Calculated properties

With HSE06 on r2SCAN geometries, we obtain for an O atom (bonded to 2 In and 2 Ga; 2.97 Å from the defect) at an O vacancy holding one H (charge -1; as H on metal; the missing O was bonded to 1 In, 1 Ga and 1 Zn; nearest metals Ga at 1.8 Å, Zn at 2.1 Å, In at 2.6 Å, Zn at 2.7 Å and Zn at 3.3 Å) in amorphous InGaZnO$_{4}$ (remark: such values missed their lab check; a learned potential made the glass; it may ionize in a larger cell; metals trap two of the electrons, and in HSE06 such forms are almost never as stable as charge +1; includes a lasting rearrangement of the glass) a nuclear quadrupole coupling constant C_Q of ¹⁷O of 3.03 MHz. With PBEsol + non-self-consistent spin-orbit coupling on rescaled r2SCAN geometries, we obtain for an unsupported (110) film with a thickness of 0.91 nm, made of MoSi$_{2}$ [I4/mmm, tetragonal] (4 monolayers) a N(E$_{F}$) of 0.330 states/(eV atom). Calculations on YPt2Si2 [I4/mmm] (r2SCAN structure) with r2SCAN + SOC + Boltzmann transport with a constant mean free path (remark: not checked against measurements) yield a Δρ$_{⊥}$/ρ$_{0}$ (orbital, averaged over three axes, Bλ = 100 T·nm) of 0.70 %, a Δρ$_{⊥}$/ρ$_{0}$ (orbital, averaged over three axes, Bλ = 1000 T·nm) of 29 %, a longitudinal orbital magnetoresistance Δρ/ρ at Bℓ = 100 T nm, averaged over three axes of 0.22 % and a longitudinal orbital magnetoresistance Δρ/ρ at Bℓ = 1000 T nm, averaged over three axes of 9.2 %. Calculations on the reaction Te(OH)$_{2}$(g) → Te(OH)(g) + OH(g) with r2SCAN-D4//ωB97X-D3(BJ) (remark: not checked against measurements) yield a BDE at 0 K of 2.78 eV. Calculations on Se at the N position in AlN (ground-state structure at each charge state q) with DFT (r2SCAN) (remark: not checked against measurements) yield a (1+/0) thermodynamic transition level above the valence band edge of 4.55 eV, a pressure coefficient of the (+1/0) transition level relative to the valence band maximum of 14 meV/GPa and a pressure coefficient of the energy separation from the (+1/0) level up to the CBM of 28 meV/GPa. With DFT (PBEsol), we obtain for Ruddlesden-Popper Sr5Ti4O13 ((001) film at +3% biaxial strain, space group Cmc21, the ideal Ruddlesden-Popper cell's axes a ≤ b) (remark: the same calculation in PBEsol on the r2SCAN+rVV10 structure missed its lab check) a high-frequency dielectric constant along a of 5.26, a b-axis optical permittivity of 5.26 and an electronic (ion-clamped) permittivity along c of 5.44. Calculations on an O atom (bonded to 3 In at 2.07 to 2.11 Å) in amorphous 4:1:1 indium-gallium-zinc oxide (pristine, quenched model 1) with r2SCAN with semicore states (remark: such values missed their lab check; a learned potential made the glass) yield a nuclear quadrupole coupling constant C_Q of ¹⁷O of 5.06 MHz. With optB88-vdW on rev-vdW-DF2 geometries, we obtain for an ordered monolayer of the silanetriol C12H28O3Si (O-H* + R-Si(OH)3 → O-Si(OH)2R* + H2O, R = dodecyl) on 4H-SiC(0001), with one OH on each top Si atom (coverage 4.07 molecules nm⁻², 1 per surface cell) (remark: this kind of calculation missed its lab check; on the hexagonally stacked one of this polytype's two terraces; such changes were mostly too negative; the silanes aren't cross-linked) a coating-induced work function change Δφ from the vacuum level shift under flat-band conditions of 0.38 eV.